{"compound": "bare (111)-oriented aluminum surface", "system": "Cl atom (bonded to Si; one of 4 alike) of intact adsorbed Si2Cl6, coverage 0.91 per nm²", "method": "r2SCAN on r2SCAN+rVV10 geometries", "remark": "partly dissociated, with a bond stretched by over 18%; at best metastable, as a reacted form is lower; a charge-transfer final state, so the main line may lie higher", "Bader charge on Cl in the core-hole state, including the charge of the hole [e]": -0.06, "change in adsorbate Bader electron population from the ground state to the core-hole state (overestimates electron transfer)": 0.60}
{"compound": "bare α-Al2O3(0001)", "system": "Cl atom (bonded to Al, and to Al of the surface; one of 2 alike) of intact adsorbed AlMeCl2, coverage 0.73 per nm²", "method": "r2SCAN on r2SCAN+rVV10 geometries", "ground-state q_Bader(Cl) [e]": -0.83, "Bader charge on Cl in the core-hole state, including the charge of the hole [e]": -0.02, "change in adsorbate Bader electron population from the ground state to the core-hole state (overestimates electron transfer)": 0.16}
{"compound": "amorphous SiO2 with 4.1 OH groups/nm²", "system": "Cl atom (bonded to Mo; accepting 2 H bonds from O; one of 5 alike) of intact adsorbed MoCl5, coverage 0.69 per nm²", "method": "r2SCAN on r2SCAN+rVV10 geometries", "remark": "one small patch, and a learned potential made the glass; the surface is metastable, as it has a lower form", "ground-state q_Bader(Cl) [e]": -0.50, "Bader charge on Cl in the core-hole state, including the charge of the hole [e]": 0.07, "change in adsorbate Bader electron population from the ground state to the core-hole state (overestimates electron transfer)": 0.11, "initial-state Cl 2p3/2 CLS range over like atoms (max − min) [eV]": 0.73}
{"compound": "bare NiAl(110) surface", "system": "Cl atom (bonded to W) of intact adsorbed WCl6, coverage 1.08 per nm²", "method": "r2SCAN on r2SCAN+rVV10 geometries", "remark": "partly dissociated, with a bond stretched by over 18%; may be in another magnetic state; at best metastable, as a reacted form is lower", "ground-state q_Bader(Cl) [e]": -0.49}
{"compound": "bare Si0.5Ge0.5(100), with buckled dimers (p(2×2))", "system": "Cl atom (in BCl2; bonded to B; one of 2 alike) of reacted BCl3 (split into BCl2 (on Ge) and Cl (on Si)), coverage 0.82 per nm²", "method": "r2SCAN on r2SCAN+rVV10 geometries", "remark": "one random arrangement of the alloy; other products may be lower", "ground-state q_Bader(Cl) [e]": -0.70, "Bader charge on Cl in the core-hole state, including the charge of the hole [e]": 0.01, "change in adsorbate Bader electron population from the ground state to the core-hole state (overestimates electron transfer)": 0.43}
{"compound": "hydroxyl-covered monoclinic ZrO2(-111) with a bridging OH density of 4.5 × 10¹⁴ cm⁻²", "system": "Cl atom (bonded to Si; accepting an H bond from O) of intact adsorbed Si2Cl6, coverage 0.75 per nm²", "method": "r2SCAN on r2SCAN+rVV10 geometries", "remark": "partly dissociated, with a bond stretched by over 18%; a bond of the surface opens", "ground-state q_Bader(Cl) [e]": -0.74, "Bader charge on Cl in the core-hole state, including the charge of the hole [e]": -0.03, "change in adsorbate Bader electron population from the ground state to the core-hole state (overestimates electron transfer)": 0.16}